Compound & Space group & Case & expt. & Theory & Remark & Result \\
\hline
tetragonal Sr3Ca4O5(O2)2 & I4/mmm, no. 139 & - & - & DFT-r2SCAN & - & formation energy -2.73 eV per atom \\
orthorhombic Mn2SnN3 & Cmc2_1, no. 36 & (021) surface plane & - & DFT-r2SCAN & - & E_surf 1.20 J m⁻² \\
ThHfPd6 & P63/mmc & - & - & DFT-r2SCAN & - & magnetic moment per atom 0.00 Bohr magnetons per atom \\
Mg3Co2Ga7 & C2/c & (010) surface, no spin & - & DFT-r2SCAN & - & electron work function 3.83 eV \\
orthorhombic NiTeSe & Pmn2_1, no. 31 & (110) surface plane & - & r²SCAN+D4 & - & electron work function 4.70 eV \\
orthorhombic LaThB4C2 & Pbam, no. 55 & (011) surface plane & - & DFT-r2SCAN & - & E_surf 1.42 J m⁻² \\
Al2WO6 & P42/mnm & - & - & DFT-r2SCAN & - & hole self-trapping energy 0.25 eV; separation between the STH level and the top of the valence band 1.53 eV \\
trigonal Nb2Al2C & P-3m1, no. 164 & - & - & DFT-r2SCAN & - & formation energy -0.37 eV per atom \\
tetragonal Ba7Bi3O2 & I4/mmm, no. 139 & - & - & r²SCAN+rVV10 & - & bulk modulus B 38 GPa \\
triclinic Ca12CoMn3Zr16O48 & P1, no. 1 & - & - & DFT-r2SCAN & - & V/N 13.2 Å³ per atom \\
orthorhombic Na4B3C21 & Amm2, no. 38 & - & - & DFT-r2SCAN & - & formation energy -0.10 eV per atom \\
orthorhombic LaYTeO6 & P2_12_12_1, no. 19 & - & - & DFT-r2SCAN & - & bulk modulus B 133 GPa \\
tetragonal In4SnBi2Te & P4mm, no. 99 & - & - & r²SCAN+rVV10 & - & magnetic moment per atom 0.00 Bohr magnetons per atom \\
ZrNbSe & P4/nmm & - & - & DFT-r2SCAN & - & ρ 7.01 g/cm^3; cohesive energy E_c 5.83 eV per atom; electronic DOS g(E_F) 0.577 per eV per atom \\
cubic ordered RhIn0.5Ga0.5 & Fm-3m, no. 225 & - & - & DFT-r2SCAN & - & magnetic moment per atom 0.00 Bohr magnetons per atom \\
CoS & F-43m & - & CoS (P63/mmc): formation enthalpy -19.3 kcal/mol (298 K) & r²SCAN+rVV10 & - & formation energy -0.49 eV per atom \\
Sn2PBr & R-3m & (0001) surface & - & r²SCAN+rVV10 & - & E_surf 0.20 J m⁻² \\
cubic K3NaO & Pm-3m, no. 221 & - & - & DFT-r2SCAN & - & bulk modulus B 13 GPa \\
trigonal Pt2Ge & P-3, no. 147 & Va_Pt (q = 0), Pt-rich & - & DFT-r2SCAN & - & defect formation enthalpy ΔH_f 0.53 eV \\
rhombohedral Rb2Ba5F12 & R-3m, no. 166 & (0001) surface plane & - & r²SCAN+rVV10 & - & E_surf 0.16 J m⁻² \\
monoclinic Mg2As2O7 & P2_1/c, no. 14 & - & - & an optimally tuned hybrid (PBE-based) & - & tuned SR EXX fraction 32.1 %; quadratic spread of the Wannier function used to tune the functional 0.85 Å² \\
cubic Cd2Hf3S8 & P4_332, no. 212 & - & - & r²SCAN+rVV10 & - & formation energy -1.43 eV per atom \\
orthorhombic MgCoSi & Pnma, no. 62 & (101) surface plane & - & RPBE & on (101), next to Co, Mg and Si & E_a(N2(g) dissociative adsorption, RPBE) 1.53 eV; activation barrier E_a for N2(ads) dissociation calculated with the RPBE functional 1.98 eV; E_TS for N2 dissociation in RPBE 1.53 eV; DFT-RPBE energy of side-by-side N2 dissociation products 0.91 eV \\
rhombohedral Na3Y4AgSe2S6 & R-3m, no. 166 & - & - & DFT-r2SCAN & - & formation energy -1.94 eV per atom \\